Computed values

According to HSE06 hybrid DFT, ZnCd2O3 (No. 36) has a volume of 14.7 Å³/atom.

According to PET-OMat-S (machine-learned potential), K2SiCl6 (No. 225) has a shear modulus (Hill average) of 6.85 GPa, a Young's modulus (Hill average) of 17.15 GPa, an elastic constant C11 of 18.23 GPa, an elastic constant C12 of 8.13 GPa, an elastic constant C44 of 8.40 GPa and a Poisson's ratio (Hill average) of 0.252.

According to PBEsol+DMFT, Nb3CuAu2Zn6 (Cmmm) has a largest lasting moment of a d shell in the paramagnet of 0.148 μB, a largest instantaneous moment of a d shell of 1.762 μB and a mass enhancement of the quasiparticles of 1.099.

According to GGA-PBEsol, PbHg4Se4Te (No. 119) (on the lattice of CdHg4Se4Te) (remark: without LO-TO splitting) has a highest zone-center phonon frequency of 179 cm-1.

According to r2SCAN meta-GGA, CsO (Cmce) has a lattice constant a of 7.554 Å, a lattice constant b of 7.707 Å, a lattice constant c of 7.216 Å, a density of 4.709 g/cm³, a mean distance to the nearest neighbour of 2.228 Å and a shortest distance from O to its first shell of neighbours of 1.494 Å. In experiments on CsO (Immm), the density is 4.74 g/cm³ (powder, X-ray density).

According to r2SCAN meta-GGA, Rh2Pt (No. 71) has a phonon-limited resistivity at 300 K of 6.8 μΩ cm.

According to PET-OMat-S+D3(BJ) (machine-learned potential), C2F6O3 (No. 2) (at 6 GPa) (remark: without LO-TO splitting) has a highest zone-center phonon frequency of 1257 cm-1.

According to r2SCAN meta-GGA, aluminum monoxide (No. 44) has a mean electronic relative permittivity of 4.038 and a long-wavelength refractive index (mean over directions) of 2.010.